Simulation summary

Crystal  Case  Method  Result
low-quartz SiO₂ (0001) surface covered with geminal silanols at 9.7 OH groups per nm²  etch step (*O)SiF3 + HF(g) + MeOH(g) → *OH + CH3OH(g) + SiF4(g) (HF breaking the last Si-O back bond, with MeOH as the proton's relay; once the site has reacted with 1 HF), cell area 1.44 nm²  r2SCAN+rVV10  Δμ per cell along the outward normal (final minus initial surface, any gaseous product removed) 0.04 e Å
β-Si₃N₄(0001) with respective NH₂ and NH surface densities of 6.0 and 6.0 nm⁻²  reaction N-SiH2(NH2)* + NH3 → N-SiH(NH2)2* + H2 (co-reactant's ligand exchange; following N-H* + SiH2(NEt2)2 → N-SiH2(NEt2)* + HNEt2 and then N-SiH2(NEt2)* + NH3 → N-SiH2(NH2)* + HNEt2; the grafted Si is bonded to one NH of the surface), cell area 1.50 nm²  r2SCAN+rVV10  Δμ_z per cell (z outward, surface after the step minus surface before, any gaseous product removed) -0.09 e Å